Compound  Symmetry  Case  Theory  Result  measured
InAlTe3  Cmc21  -  r2SCAN+D3(BJ)  D_calc 5.372 g/cm³; mean nearest-neighbour distance 2.673 Å; lattice parameter along the a axis 4.230 Å; b-axis length 22.00 Å; lattice constant c 6.970 Å; mean first-shell distance at the Te site 2.635 Å  -
AgAuTe2  No. 156  -  r2SCAN  D_calc 7.689 g/cm³; mean nearest-neighbour distance 2.681 Å; lattice parameter along the a axis 4.280 Å; lattice constant c 7.624 Å; average distance from the Ag site to its 4 nearest neighbors 2.729 Å  -
BaZn2Ge2  No. 69  -  r2SCAN  D_calc 6.354 g/cm³; mean nearest-neighbour distance 2.780 Å; lattice parameter along the a axis 6.428 Å; b-axis length 6.429 Å; lattice constant c 10.46 Å; average distance from the Ba site to its 16 nearest neighbors 3.465 Å  -
Ga4Cd  No. 12  -  PBEsol  D_calc 6.617 g/cm³; mean nearest-neighbour distance 2.648 Å; lattice parameter along the a axis 8.124 Å; b-axis length 4.162 Å; lattice constant c 6.008 Å; conventional-cell β 104.8 °  -
In2B2N3As  No. 25  -  r2SCAN  D_calc 5.625 g/cm³; mean nearest-neighbour distance 1.816 Å; lattice parameter along the a axis 2.740 Å; b-axis length 3.066 Å; lattice constant c 12.94 Å; mean first-shell distance at the B site 1.627 Å  -
ordered Al0.2In0.8P0.8Sb0.2  No. 1  -  HSE06  D_calc 4.651 g/cm³; mean nearest-neighbour distance 2.495 Å; lattice parameter along the a axis 5.946 Å; b-axis length 7.241 Å; lattice constant c 7.268 Å; average bond length from In to its 4 closest atoms 2.606 Å  -
ordered Cs0.5Li2.5Bi  No. 156  -  r2SCAN  D_calc 4.207 g/cm³; mean nearest-neighbour distance 2.892 Å; lattice parameter along the a axis 4.860 Å; lattice constant c 11.30 Å; mean first-shell distance at the Li site 3.040 Å  -
B7NSb6  R3  -  r2SCAN  D_calc 6.133 g/cm³; mean nearest-neighbour distance 2.017 Å; lattice parameter along the a axis 9.390 Å; lattice constant c 8.726 Å; average distance from the Sb site to its 4 nearest neighbors 2.287 Å  -
K2Na2GeO4  No. 12  -  HSE06  D_calc 3.312 g/cm³; mean nearest-neighbour distance 2.127 Å; lattice parameter along the a axis 12.22 Å; b-axis length 3.261 Å; lattice constant c 8.392 Å; conventional-cell β 128.6 °  -
ordered Cd0.8Mg0.2Te  No. 44  -  r2SCAN  D_calc 5.284 g/cm³; mean nearest-neighbour distance 2.822 Å; lattice parameter along the a axis 4.629 Å; b-axis length 23.11 Å; lattice constant c 6.533 Å; average distance from the Mg site to its 4 nearest neighbors 2.799 Å  -
CdO (cadmium oxide)  No. 225  -1.5% biaxial strain in the (110) plane  r2SCAN  D_calc 8.301 g/cm³; mean nearest-neighbour distance 2.318 Å; shortest O–neighbor distance in the first coordination shell 2.318 Å; first-shell O bond distance (max.) 2.355 Å; ε_zz (z normal to the (110) plane) 1.622 %  unstrained CdO (Fm-3m): density = 8.3 g/cm³
FeIr4Ge3  No. 123  -  PBEsol  D_calc 15.46 g/cm³; mean nearest-neighbour distance 2.611 Å; lattice parameter along the a axis 3.130 Å; lattice constant c 11.43 Å; average distance from the Ir site to its 14 nearest neighbors 2.808 Å  -
SrLuSb  No. 139  -  r2SCAN  D_calc 6.651 g/cm³; mean nearest-neighbour distance 3.273 Å; lattice parameter along the a axis 4.742 Å; lattice constant c 17.07 Å; average distance from the Lu site to its 8 nearest neighbors 3.268 Å  -
Cu2SnO3  No. 44  -  r2SCAN  D_calc 6.275 g/cm³; mean nearest-neighbour distance 1.973 Å; lattice parameter along the a axis 3.399 Å; b-axis length 11.10 Å; lattice constant c 4.123 Å; average distance from the O site to its 4 nearest neighbors 2.095 Å  -
Mo2IrNi  P4/mmm  -  r2SCAN  D_calc 13.21 g/cm³; mean nearest-neighbour distance 2.667 Å; lattice parameter along the a axis 3.772 Å; lattice constant c 3.914 Å; average distance from the Ir site to its 12 nearest neighbors 2.701 Å  -
Y2H2Te3Se  No. 6  -  HSE06+D3  D_calc 4.599 g/cm³; mean nearest-neighbour distance 2.291 Å; lattice parameter along the a axis 5.875 Å; b-axis length 4.325 Å; lattice constant c 9.120 Å; conventional-cell β 91.17 °  -